Calculated properties

At the rMS-RPBEl level, the (110) surface of CaLaPdAu [F-43m] (10.2 Å film) shows a work function of 2.51 eV.
At the DFT-LDA level, neutral Li_Ge in wurtzite-stannite CdLi2GeS4 (32-atom cell) shows a net spin moment of the cell of 0.982 μB and a largest spin moment on one atom of 0.191 μB.
At the WC level, a (100) slab of tetragonal Sn3YLa4 [I4/mcm, tetragonal] (12.4 Å film) shows a computed band gap of 0.00 eV.
At the GGA-PBEsol level, an ultrathin sheet of TiZr2HfS8 shows an ionization potential of 6.18 eV.
According to GGA-PBEsol, a (10-10) slab of rhombohedral Pb4S2SeTe [R-3m, rhombohedral] (3.7 Å film) has an ionization potential of 4.43 eV.
According to DFT-LDA, orthorhombic WTiGe4 [F222, orthorhombic] has a density of states within about 0.2 eV of the Fermi level of 0.407 states/eV per atom.
At the r2SCAN meta-GGA level, rhombohedral Ga2CuPt4La [R-3m, rhombohedral] shows a lattice constant a of 4.252 Å and a lattice constant c of 26.77 Å.
At the r2SCAN meta-GGA level, a (100) slab of tetragonal AlNi7 [I4/mmm, tetragonal] (3.5 Å film) shows a computed band gap of 0.00 eV.
According to r2SCAN+rVV10, CoCuC8N12 [Cmmm] (remark: not the ground state; doubtful) has a largest spin moment on one atom of 0.928 μB.
At the r2SCAN meta-GGA level, orthorhombic ScY3Ge8 [C222, orthorhombic] shows a density of states within about 0.4 eV of the Fermi level of 0.358 states/eV per atom and an energy of mixing from YGe2 and ScGe2 in the I41/amd structure of 12.47 meV/atom.
At the TM level, monoclinic CuScBaSe3 [P21/m, monoclinic] shows an electron effective mass of 0.54 m_e.
At the r2SCAN meta-GGA level, a (11-20) slab of rhombohedral InSc2S [R3m, rhombohedral] (8.8 Å film) shows a mean distance to the nearest neighbour of 2.611 Å, a distance between the film's outermost nuclei of 7.532 Å and a shortest distance between two atoms of 2.472 Å.